DFT results

r²SCAN run on MoRh2Co (100) (I4/mmm), film 3.8 angstroms in thickness finished: average DOS within approximately ±0.2 eV of the Fermi level = 1.050 states/eV per atom, largest single-site spin moment (m_max) = 2.042 μ_B
r²SCAN run on Sr2LaTe3, (11-20)-oriented slab, ≈9-Å-thick layer, film plane {110} in the underlying cubic frame, outermost Sr exchanged for Ba finished: average DOS within approximately ±0.2 eV of the Fermi level = 0.357 states/eV per atom
HSE03 run on BaSrIn (F-43m) finished: average DOS within approximately ±0.2 eV of the Fermi level = 1.357 states/eV per atom, mean Fermi speed = 2.048 10⁵ m/s
LDA run on YIn6 (P4/nbm), (100) surface, 9.8 Å film finished: average DOS within approximately ±0.2 eV of the Fermi level = 0.560 states/eV per atom